DFT results

Formula, Symmetry, System, Functional, Remark, Result
G-phase Zr6Ni7Al16, -, -, DFT (r2SCAN), has imaginary modes; without LO-TO splitting, top zone-centre optical mode 398 cm⁻¹
Ge2Sb2Se5, P-3m1, calculated at 300 K, r2SCAN+rVV10, -, frequency at which the normalised accumulated lattice thermal conductivity for 100 nm crystallites reaches 50% 56 cm⁻¹; frequency at which the normalised accumulated lattice thermal conductivity for 100 nm crystallites reaches 90% 98 cm⁻¹